First-principles data

La₂YLuO₆ (space group P2₁/c), neutral Y_{Lu} center, 40-atom cell, from the pure elements by r²SCAN -> formation energy 0.11 eV
ordered YPt₂In₀.₅Al₀.₅ (space group P3̄m1), (101̄0) surface, 3.8 Å film by HSE06 (remark: doubtful) -> work function 3.63 eV
SrZn₂Sn₂ (space group P2₁/m) by r²SCAN -> density of states within about 0.2 eV of the Fermi level 0.196 states/eV per atom
Pd₅Au₄Ag₂ (space group P1̄), (010) surface, 4.8 Å film by EAM (force field) -> surface energy 1.39 J/m2